DFT results

Formula, Symmetry, System, Theory, Remark, Result
CaZnSn, F-43m, "(110) surface, 7.0 Å film", PBEsol, -, E_surf 0.91 J/m²
ZrTi2Se6, -, "neutral Ti vacancy in a sheet, 27-atom cell, from the pure elements", vdW-DF2, doubtful: it includes the strain energy of another functional's geometry, defect formation energy 4.58 eV
tetragonal MgNiN(110) surface, P4/mmm, 6.6 Å slab, PBEsol+SOC, -, calculated band gap 0.00 eV
monoclinic Cs₂Cd₂SnTe₄(010) surface, C2/m, 4.6 Å slab, r2SCAN, -, electron affinity (EA) 2.65 eV
beta-BaZrF₆(110) surface, -, 9.5 Å slab, r2SCAN+D3(BJ)-ATM, -, E_surf 0.46 J/m²
rhombohedral Sc₈C₃Se₄O, R3̄m, "S-on-Se substitution (site 1 of 2), 1 in every 8 substituted", PBEsol, -, density of states N(E) averaged over approximately EF ± 0.4 eV 0.274 states/eV per atom
tetragonal Mg₃AgCu₂(110) surface, P4/mmm, 6.6 Å slab, r2SCAN+SOC, doubtful: it includes the strain energy of another functional's geometry, E_surf 1.06 J/m²
Cd4ZnSeTe4, I-4m2, "(100) surface, 6.7 Å film", HSE06, -, ⟨dNN⟩ 2.698 Å; z_max − z_min of the slab's atomic positions 5.019 Å; shortest interatomic distance 2.618 Å
KICl2, C2/c, "(001) surface, 8.7 Å film", r2SCAN+D3(BJ)-ATM+SOC, -, E_surf 0.13 J/m²
hexagonal LaAg₂Sn(112̄0) surface, P6₃/mmc, 11.9 Å slab, HSE06, -, vacuum work function 3.70 eV
Al7NAs6, R3, "neutral Al vacancy (site 3 of 3), 42-atom cell", HSE06, -, highest spin moment of any atom 0.325 μB
hexagonal CaNi₅, P6/mmm, "neutral H interstitial defect, 36-atom host supercell", HSE06, -, density of states N(E) averaged over approximately EF ± 0.4 eV 0.241 states/eV per atom; spin polarisation near the Fermi level -17.03 %; total magnetic moment per cell 21.09 μB; highest spin moment of any atom 0.926 μB